Computed values

RPBE//rev-vdW-DF2 run on reaction Pt(MeCp)* + H* → Pt* + MeCpH* on Pt(111), MeCpH: 1-methylcyclopentadiene (remark: this method puts whole depositions too far uphill) finished: ΔE of reaction with adsorbates at infinite separation = 0.98 eV
RPBE//rev-vdW-DF2 run on surface decomposition of SiBrCl₂* to SiBrCl* + Cl* on the Si termination of NbSi₂(101̄2) (remark: not checked against measurements) finished: ΔE of reaction with adsorbates at infinite separation = -0.23 eV